Simulation summary

monoclinic BiCr₂O₅ [P2₁/c, #14] / r²SCAN, by a search for non-collinear orders / net moment with spins free to turn 0.00 μB per formula unit
Mn7Fe16O32 [P-1] / r²SCAN+U, by a search for non-collinear orders / net moment with spins free to turn 53.00 μB per formula unit
trigonal Cu₁₅Fe₃Sc₁₆AlTiO₃₈N [P3, #143] / r²SCAN+U, by a search for non-collinear orders / net moment with spins free to turn 0.00 μB per formula unit
monoclinic Li₈Mn₃Si₄O₁₅ [Cm, #8] / r²SCAN+U, by a search for non-collinear orders / net moment with spins free to turn 0.00 μB per formula unit